First-principles data

scission of surface-bound Mo(C6H6)2 into surface-bound Mo(C6H6) and C6H6 on Mo(111) | harmonic transition-state theory on rev-vdW-DF2 (remark: this method missed its lab check on barriers; the path may rise further; only an estimate, as no saddle converged) | log10 of the forward rate coefficient in s⁻¹ at 200 °C -3.0 | log10 of the forward rate coefficient in s⁻¹ at 300 °C -0.2 | log10 of the forward rate coefficient in s⁻¹ at 400 °C 1.8 | common logarithm of the rate constant of the back reaction in s⁻¹ per site, at 300 °C and unit coverages -37.2 | log10 of the reaction probability per gas-surface collision at 300 °C -4.0
dissociation of adsorbed H2 into 2 adsorbed H atoms on Ir(111) at an I precoverage of 5.8 nm⁻², 1.03 nm² of surface per periodic cell | harmonic transition-state theory on RPBE//rev-vdW-DF2 (remark: an adsorbed state may be short-lived; only a state on top of the layer, and a chemisorbed one may have been missed; no saddle, as the path falls straight to the products) | log10 of the forward rate coefficient in s⁻¹ at 200 °C 9.5 | log10 of the forward rate coefficient in s⁻¹ at 300 °C 9.7 | log10 of the forward rate coefficient in s⁻¹ at 400 °C 9.8
reaction AlH3(N(CH3)3)* → AlH2(N(CH3)3)* + H* on Al/Cu-terminated η2-CuAl(001) (axes b < c < a) | harmonic transition-state theory on RPBE//rev-vdW-DF2 | log10 of the forward rate coefficient in s⁻¹ at 200 °C 6.9 | log10 of the forward rate coefficient in s⁻¹ at 300 °C 8.0 | log10 of the forward rate coefficient in s⁻¹ at 400 °C 8.8 | common logarithm of the rate constant of the back reaction in s⁻¹ per site, at 300 °C and unit coverages 9.4 | log10 of the reaction probability per gas-surface collision at 300 °C -0.1
transfer of CH3CH(CH2)CH3 from adsorbed Al(CH3CH(CH2)CH3)F to the Al-terminated Ni2Al3(10-11) surface leaving adsorbed AlF | harmonic transition-state theory on r2SCAN+rVV10//rev-vdW-DF2 (remark: the same calculation in rev-vdW-DF2 missed its lab check on barriers) | log10 of the forward rate coefficient in s⁻¹ at 200 °C 3.8 | log10 of the forward rate coefficient in s⁻¹ at 300 °C 5.3 | log10 of the forward rate coefficient in s⁻¹ at 400 °C 6.4 | common logarithm of the rate constant of the back reaction in s⁻¹ per site, at 300 °C and unit coverages 2.8
reaction Hf(N(CH3)2)2(NH2)(Cp)* → Hf(HN(CH3)2)(N(CH3)2)Cp(NH)* on Hf/N-terminated HfN(100) | harmonic transition-state theory on r2SCAN+rVV10//rev-vdW-DF2 (remark: the same calculation in rev-vdW-DF2 missed its lab check on barriers; a much lower path may exist) | log10 of the forward rate coefficient in s⁻¹ at 200 °C -4.0 | log10 of the forward rate coefficient in s⁻¹ at 300 °C -0.9 | log10 of the forward rate coefficient in s⁻¹ at 400 °C 1.3 | 300 °C reverse rate constant, log10(k/s⁻¹) 5.8
elementary step Co(CH2CHCH2)(CO)3* → Co(CO)3* + CH2CHCH2* over the Si termination of CoSi2(111) in the presence of preadsorbed iodine (6.1 atoms/nm²), 1.49 nm² of surface per periodic cell | harmonic transition-state theory on rev-vdW-DF2 (remark: this method missed its lab check on clean surfaces' barriers; the barrier may be far too high, as the path may not begin at the reactant's lowest pose; the layer rearranges into a higher form than its reference, and a lower one may exist; the search may have missed a lower arrangement of the layer; a lower path may have been missed; may be too fast, as any rise to the separated fragments isn't counted) | log10 of the forward rate coefficient in s⁻¹ at 200 °C -6.2 | log10 of the forward rate coefficient in s⁻¹ at 300 °C -3.1 | log10 of the forward rate coefficient in s⁻¹ at 400 °C -0.9 | log10(reaction probability per collision from the gas) at 300 °C, site blocking by the layer ignored -16.8
N2O* → NO* + N* on Ru(0001) already carrying 2.9 × 10¹⁴ CH2CHCH2/cm², 1.02 nm² of surface per periodic cell | harmonic transition-state theory on rev-vdW-DF2 (remark: this method missed its lab check on clean surfaces' barriers) | log10 of the forward rate coefficient in s⁻¹ at 200 °C 11.4 | log10 of the forward rate coefficient in s⁻¹ at 300 °C 11.7 | log10 of the forward rate coefficient in s⁻¹ at 400 °C 11.9 | common logarithm of the rate constant of the back reaction in s⁻¹ per site, at 300 °C and unit coverages -6.4 | log10(reaction probability per collision from the gas) at 300 °C, site blocking by the layer ignored 0.0
H loss from SiH3OCH(CH2N(CH3)2)(CH3)* to give SiH2OCH(CH2N(CH3)2)(CH3)* + H* on the Ni(111) facet | harmonic transition-state theory on RPBE//rev-vdW-DF2 (remark: the path may rise further; it probably has a faster way to split; only an estimate, as no saddle converged; the reactant is unbound in this method, so this means little) | log10 of the forward rate coefficient in s⁻¹ at 200 °C 6.6 | log10 of the forward rate coefficient in s⁻¹ at 300 °C 7.6 | log10 of the forward rate coefficient in s⁻¹ at 400 °C 8.2
elementary step Al(C2H5)2Cl* → Al(C2H5)2* + Cl* on the Al/Cu-terminated θ-CuAl2(101) surface | harmonic transition-state theory on RPBE//rev-vdW-DF2 | log10 of the forward rate coefficient in s⁻¹ at 200 °C 11.4 | log10 of the forward rate coefficient in s⁻¹ at 300 °C 11.6 | log10 of the forward rate coefficient in s⁻¹ at 400 °C 11.8 | common logarithm of the rate constant of the back reaction in s⁻¹ per site, at 300 °C and unit coverages 11.6 | log10 of the reaction probability per gas-surface collision at 300 °C -2.6
*Si2H6 + *F → *SiH3SiH2 + *HF on the mixed Si/Ti-terminated Ti5Si3(0001) surface | harmonic transition-state theory on r2SCAN+rVV10//rev-vdW-DF2 (remark: the same calculation in rev-vdW-DF2 missed its lab check on barriers; run without spin, with rev-vdW-DF2's change with spin added; the program warned about an electronic state; a much lower path may exist) | log10(kf/s⁻¹) at 200 °C, per site at unit coverages -18.9 | log10(kf/s⁻¹) at 300 °C, per site at unit coverages -13.2 | log10(kf/s⁻¹) at 400 °C, per site at unit coverages -9.1 | common logarithm of the rate constant of the back reaction in s⁻¹ per site, at 300 °C and unit coverages 5.4
decomposition of SiCl4* to SiCl3* + Cl* on Co/Si-terminated CoSi(100) preloaded with 1.9 (Cp)/nm², 1.56 nm² of surface per periodic cell | harmonic transition-state theory on optB88-vdW//rev-vdW-DF2 (remark: the same calculation in rev-vdW-DF2 missed its lab check on clean surfaces' barriers; DFT didn't follow the whole path; may be too fast, as any rise to the separated fragments isn't counted) | log10 of the forward rate coefficient in s⁻¹ at 200 °C 8.4 | log10 of the forward rate coefficient in s⁻¹ at 300 °C 9.1 | log10 of the forward rate coefficient in s⁻¹ at 400 °C 9.6
SiH3CH3* → SiH2CH3* + H* on Ni/Si-terminated NiSi(111) with 1.3 iPr-amd per nm², 1.54 nm² cell, iPr-amd: N,N'-diisopropylacetamidinate | harmonic transition-state theory on optB88-vdW//rev-vdW-DF2 (remark: the same calculation in rev-vdW-DF2 missed its lab check on clean surfaces' barriers; an adsorbed state may be short-lived; only an estimate, as no saddle converged) | log10 of the forward rate coefficient in s⁻¹ at 200 °C 8.0 | log10 of the forward rate coefficient in s⁻¹ at 300 °C 8.6 | log10 of the forward rate coefficient in s⁻¹ at 400 °C 9.1
reaction MoCp2* → Mo(Cp)* + (Cp)* on Mo/Si-terminated tetragonal MoSi2(110) | harmonic transition-state theory on RPBE//rev-vdW-DF2 | log10 of the forward rate coefficient in s⁻¹ at 200 °C 5.1 | log10 of the forward rate coefficient in s⁻¹ at 300 °C 6.6 | log10 of the forward rate coefficient in s⁻¹ at 400 °C 7.6 | common logarithm of the rate constant of the back reaction in s⁻¹ per site, at 300 °C and unit coverages 7.4
reaction Rh(C2H4)2(Cp)* → Rh(C2H4)2* + (Cp)* on Rh(211) precovered with 7.9 O per nm², 1.78 nm² of surface per periodic cell | harmonic transition-state theory on rev-vdW-DF2 (remark: this method missed its lab check on clean surfaces' barriers; the layer rearranges into a higher form than its reference, and a lower one may exist; an adsorbate's ring lies on the surface, and has nearly left its metal; an adsorbed state may be short-lived; only an estimate, as no saddle converged; may be too fast, as any rise to the separated fragments isn't counted) | log10 of the forward rate coefficient in s⁻¹ at 200 °C 13.0 | log10 of the forward rate coefficient in s⁻¹ at 300 °C 13.1 | log10 of the forward rate coefficient in s⁻¹ at 400 °C 13.1
splitting of surface-bound TiF2 into adsorbed TiF and one fluorine adatom on the aluminum-terminated (110) face of Al3Ti precovered with 10.7 carbon atoms per square nanometer, 1.4 nm² of surface per periodic cell | harmonic transition-state theory on optB88-vdW//rev-vdW-DF2 (remark: the same calculation in rev-vdW-DF2 missed its lab check on clean surfaces' barriers; the surface itself rearranges; the layer rearranges into a lower form than its reference; an adsorbed state may be short-lived; the layer has a lower arrangement that the search missed; the saddle has no imaginary mode on a rigid slab; counts from the reactant's rearranged layer; the top may be too high, as its layer is in a higher form than the reactant's; may include a further rebuilding of the surface; the saddle is mainly another motion than the bond's breaking) | log10 of the forward rate coefficient in s⁻¹ at 200 °C 5.7 | log10 of the forward rate coefficient in s⁻¹ at 300 °C 7.0 | log10 of the forward rate coefficient in s⁻¹ at 400 °C 7.9
reaction CH4* → CH3* + H* on Si-terminated IrSi(011) (axes b < a < c) precovered with 8.9 CH3 per nm², 1.57 nm² of surface per periodic cell | harmonic transition-state theory on rev-vdW-DF2 (remark: this method missed its lab check on clean surfaces' barriers; the layer rearranges into a lower form than its reference; the layer has a lower arrangement that the search missed; counts from the reactant's rearranged layer; the top may be too high, as its layer is in a higher form than the reactant's) | log10 of the forward rate coefficient in s⁻¹ at 200 °C -9.9 | log10 of the forward rate coefficient in s⁻¹ at 300 °C -6.6 | log10 of the forward rate coefficient in s⁻¹ at 400 °C -4.3
scission of surface-bound CHC(O)CCHCHC into surface-bound CCHCHCCO and CH on Pt(111) | harmonic transition-state theory on RPBE//rev-vdW-DF2 | log10 of the forward rate coefficient in s⁻¹ at 200 °C 3.7 | log10 of the forward rate coefficient in s⁻¹ at 300 °C 5.4 | log10 of the forward rate coefficient in s⁻¹ at 400 °C 6.6 | common logarithm of the rate constant of the back reaction in s⁻¹ per site, at 300 °C and unit coverages -1.3
reaction Ru(Me-amd)2(CO)2* → Ru(Me-amd)(CO)2* + Me-amd* on Ru/Si-terminated CsCl-type RuSi(110), Me-amd: N,N'-dimethylacetamidinate | harmonic transition-state theory on r2SCAN+rVV10//rev-vdW-DF2 (remark: the same calculation in rev-vdW-DF2 missed its lab check on barriers; the path may rise further; only an estimate, as no saddle converged) | log10 of the forward rate coefficient in s⁻¹ at 200 °C 8.8 | log10 of the forward rate coefficient in s⁻¹ at 300 °C 9.3 | log10 of the forward rate coefficient in s⁻¹ at 400 °C 9.7 | common logarithm of the rate constant of the back reaction in s⁻¹ per site, at 300 °C and unit coverages -14.1 | log10 of the reaction probability per gas-surface collision at 300 °C -0.3
reaction Al(N(CH3)2)2* + ZrCl4* → Al(N(CH3)2)2Cl* + ZrCl3* on Al-terminated D023-ZrAl3(110) | harmonic transition-state theory on RPBE//rev-vdW-DF2 | log10(kf/s⁻¹) at 200 °C, per site at unit coverages 1.3 | log10(kf/s⁻¹) at 300 °C, per site at unit coverages 3.1 | log10(kf/s⁻¹) at 400 °C, per site at unit coverages 4.4 | common logarithm of the rate constant of the back reaction in s⁻¹ per site, at 300 °C and unit coverages 7.2
elementary step AlH(N(CH3)2)(ads) → Al(N(CH3)2)(ads) + H(ads) on NiAl(100) with Al termination | harmonic transition-state theory on r2SCAN+rVV10//rev-vdW-DF2 (remark: the same calculation in rev-vdW-DF2 missed its lab check on barriers) | log10 of the forward rate coefficient in s⁻¹ at 200 °C 9.2 | log10 of the forward rate coefficient in s⁻¹ at 300 °C 9.9 | log10 of the forward rate coefficient in s⁻¹ at 400 °C 10.5 | common logarithm of the rate constant of the back reaction in s⁻¹ per site, at 300 °C and unit coverages 8.6
SiHF3(ads) → SiF3(ads) + H(ads) on clean Si-terminated ZrSi2(021), axes c < a < b | harmonic transition-state theory on optB88-vdW//rev-vdW-DF2 (remark: the same calculation in rev-vdW-DF2 missed its lab check on barriers) | log10 of the forward rate coefficient in s⁻¹ at 200 °C 9.7 | log10 of the forward rate coefficient in s⁻¹ at 300 °C 10.0 | log10 of the forward rate coefficient in s⁻¹ at 400 °C 10.3 | common logarithm of the rate constant of the back reaction in s⁻¹ per site, at 300 °C and unit coverages 1.5 | log10 of the reaction probability per gas-surface collision at 300 °C -2.9
reaction Ti(C6H6)2* → Ti(cyclo[CCHCHCHCHCH])(C6H6)* + H* on Si-terminated C54-TiSi2(111) precovered with 7.7 CH3 per nm², 1.82 nm² of surface per periodic cell | harmonic transition-state theory on RPBE//rev-vdW-DF2 (remark: the surface itself rearranges; the layer rearranges into a higher form than its reference, and a lower one may exist; the barrier may be too low, as DFT didn't follow the whole path; may be too fast, as any rise to the separated fragments isn't counted; the reactant is unbound in this method, so this means little) | log10 of the forward rate coefficient in s⁻¹ at 200 °C -31.5 | log10 of the forward rate coefficient in s⁻¹ at 300 °C -24.1 | log10 of the forward rate coefficient in s⁻¹ at 400 °C -18.8
*Mo(NH3)(PF3)4 → *Mo(NH3)(PF3)3 + *PF3 on β-Mo2N(001) (Mo/N-terminated) | harmonic transition-state theory on rev-vdW-DF2 (remark: this method missed its lab check on barriers; only an estimate, as no saddle converged) | log10 of the forward rate coefficient in s⁻¹ at 200 °C 9.2 | log10 of the forward rate coefficient in s⁻¹ at 300 °C 9.7 | log10 of the forward rate coefficient in s⁻¹ at 400 °C 10.1 | common logarithm of the rate constant of the back reaction in s⁻¹ per site, at 300 °C and unit coverages -2.9
the reaction HI* → H* + I* on Al/Co-terminated CoAl(110) precovered with 3.3 I per nm², 0.91 nm² cell | harmonic transition-state theory on rev-vdW-DF2 (remark: this method missed its lab check on clean surfaces' barriers; the saddle is mainly another motion than the bond's breaking) | log10 of the forward rate coefficient in s⁻¹ at 200 °C 12.3 | log10 of the forward rate coefficient in s⁻¹ at 300 °C 12.3 | log10 of the forward rate coefficient in s⁻¹ at 400 °C 12.3 | common logarithm of the rate constant of the back reaction in s⁻¹ per site, at 300 °C and unit coverages -8.8
splitting of surface-bound SiHCl3 into adsorbed SiHCl2 and one chlorine adatom on the silicon-terminated (10-12) face of NbSi2 precovered with 11.7 fluorine atoms per square nanometer, 1.53 nm² of surface per periodic cell | harmonic transition-state theory on r2SCAN+rVV10//rev-vdW-DF2 (remark: the same calculation in rev-vdW-DF2 missed its lab check on clean surfaces' barriers; the surface itself rearranges; the layer rearranges into a lower form than its reference; the layer has a lower arrangement that the search missed; the barrier may be too high, as the path starts above the reactants' lowest state; counts from the reactant's rearranged layer; the top may be too high, as its layer is in a higher form than the reactant's; may include a further rebuilding of the surface) | log10 of the forward rate coefficient in s⁻¹ at 200 °C -6.0 | log10 of the forward rate coefficient in s⁻¹ at 300 °C -2.9 | log10 of the forward rate coefficient in s⁻¹ at 400 °C -0.7
surface dissociation step CCHCHCHCHC* + * → CCHCHCCHC* + H* on Al/Ru-terminated RuAl(110) | harmonic transition-state theory on r2SCAN+rVV10//rev-vdW-DF2 (remark: the same calculation in rev-vdW-DF2 missed its lab check on barriers; the slab's lower magnetic state isn't used) | log10 of the forward rate coefficient in s⁻¹ at 200 °C 5.6 | log10 of the forward rate coefficient in s⁻¹ at 300 °C 7.0 | log10 of the forward rate coefficient in s⁻¹ at 400 °C 7.9 | common logarithm of the rate constant of the back reaction in s⁻¹ per site, at 300 °C and unit coverages 6.2